| compound | symmetry | system | theory | remark | result |
|---|---|---|---|---|---|
| Ta2Si | I4/mcm | Cu substituting for Si, 1 in 8 | DFT (PBEsol) | - | electronic DOS in a window of about ±0.4 eV centered on the Fermi energy 0.581 states/eV per atom |
| monoclinic MgCd2STe2 | Cm, #8 | vanadium on the Cd site (site 3 of 4), 1 in every 12 substituted | DD-RSH-CAM | - | theoretical largest Eg near the Fermi energy 1.978 eV; theoretical energy separation between the highest filled and lowest empty states 1.978 eV; net μ_spin per cell 3 μB; highest spin magnetic moment among all atomic sites 2.683 μB |
| triclinic ScSbSe2Te | P1, #1 | - | HSE06+D3(BJ) | - | theoretical largest Eg near the Fermi energy 0.499 eV; theoretical energy separation between the highest filled and lowest empty states 0.499 eV |
| tetragonal ScCo4Sb2 | P4_2/mnm, #136 | - | HSE06 hybrid DFT | doubtful: it includes the strain energy of another functional's geometry | formation enthalpy -0.31 eV atom⁻¹ |
| orthorhombic Pt3AuB4 | C222, #21 | - | DFT (PBEsol) | - | electronic DOS in a window of about ±0.4 eV centered on the Fermi energy 0.289 states/eV per atom |
| orthorhombic Pb2CdS3 | Imm2, #44 | - | DFT (PBEsol) | - | modulus of rigidity (Hill average) 20.46 GPa; Hill Young's modulus EH 53.14 GPa; VRH Poisson's ratio 0.299; polycrystalline longitudinal sound velocity 3.169 km s⁻¹; polycrystalline shear wave velocity 1.698 km s⁻¹ |
| Hf3S2SeTe3 | Cm | sheet, 2 layers | rev-vdW-DF2 | - | electronic DOS in a window of about ±0.2 eV centered on the Fermi energy 0.155 states/eV per atom |
| β-Ge3N4 | P6_3/m, #176 | point defect Ni_Ge, 4.17% Ni substitution | r2SCAN+rVV10 | - | net μ_spin per cell 4 μB; highest spin magnetic moment among all atomic sites 1.851 μB |